Task: estimate the r2SCAN on HSE06 geometries result for a vacancy of N in beta-Si3N4 (P63/m) (charge +2, spin 1/2, on the N site with 3 Si at a mean 1.73 Å, about Cs symmetry, nucleus: Si with 3 N at 1.68 Å, with the most spin) (remark: this charge is never the stable one).
Answer: net spin on the atom (in its Voronoi cell) 0.210 electrons

Task: estimate the r2SCAN on HSE06 geometries result for a defect pair of titanium on the hafnium site and a vacant oxygen site in baddeleyite-type HfO2 (charge 0, spin 1, on the O site with 3 Hf at a mean 2.08 Å, about C1 symmetry, nucleus: Hf with 6 O at 2.01 to 2.24 Å, 3.35 Å from the atom with the most spin).
Answer: net spin on the atom (in its Voronoi cell) 0.169 electrons

Q: What does HSE give for a substitutional magnesium dopant in diamond cubic Si (Fd-3m) (charge 0, spin 1, about C3v symmetry, nucleus: Si with 4 Si at 2.32 to 2.36 Å, 2.32 Å from the atom with the most spin, mean of 3 alike)?
A: The net spin on the atom (in its Voronoi cell) is 0.012 electrons, the net s spin on the atom (in its PAW sphere) is -0.001 electrons, the net p spin on the atom (in its PAW sphere) is 0.002 electrons and the net d spin on the atom (in its PAW sphere) is 0.003 electrons.

Q: What does HSE give for a nickel interstitial defect in 4H-SiC (4H polytype, charge +2, spin 1, about C3v symmetry, nucleus: Ni with 6 C at 2.08 to 2.26 Å and 6 Si at 2.15 to 2.56 Å, part of the defect and with the most spin)?
A: The net spin on the atom (in its Voronoi cell) is 1.302 electrons, the net s spin on the atom (in its PAW sphere) is -0.001 electrons, the net p spin on the atom (in its PAW sphere) is -0.004 electrons and the net d spin on the atom (in its PAW sphere) is 1.303 electrons.

Task: estimate the PBEsol on HSE06 geometries result for germanium on the silicon site in alpha-quartz SiO2 (P3_221) (charge -1, spin 1/2, about C1 symmetry, nucleus: Si with 4 O at 1.58 to 1.63 Å, 3.22 Å from the atom with the most spin) (remark: a lower, rearranged state exists).
Answer: net spin on the atom (in its Voronoi cell) 0.006 electrons

Q: What does DD-PBE0 on HSE06 geometries give for nickel on the zinc site in wurtzite ZnO (P6_3mc) (charge +1, spin 3/2, about C3v symmetry, nucleus: Ni with 4 O at 1.86 to 1.87 Å, part of the defect and with the most spin)?
A: The net spin on the atom (in its Voronoi cell) is 2.098 electrons.